DFT results

HfFeIr2Co2Al2 (P-4m2)
functional: DFT (PBEsol)
formation energy per atom: -0.56 eV/atom

Ru2Pt3 (R-3m)
functional: DFT (r2SCAN)
formation energy per atom: -0.02 eV/atom

NbTaAl (P63/mmc)
functional: SevenNet-0 (machine-learned potential)
formation energy per atom: -0.23 eV/atom

Ni2PdPtSi2 (P4mm), superlattice with 1/1 periodicity
functional: DFT (PBEsol)
formation energy per atom: -0.72 eV/atom

Sr4RhAu (P4/mmm), superlattice with 1/1 periodicity
functional: MS-B86bl
remark: doubtful: it includes the strain energy of another functional's geometry
formation energy per atom: -0.27 eV/atom

D022 niobium trialuminide
functional: r2SCAN+SOC
remark: doubtful: it includes the strain energy of another functional's geometry
formation energy per atom: -0.49 eV/atom

HfSnPb (Amm2), superlattice with 1/1 periodicity
functional: LAK
remark: doubtful: it includes the strain energy of another functional's geometry
formation energy per atom: 0.20 eV/atom

CsK2Au3As2 (R-3m)
functional: DFT-LDA
remark: doubtful: it includes the strain energy of another functional's geometry
formation energy per atom: -0.46 eV/atom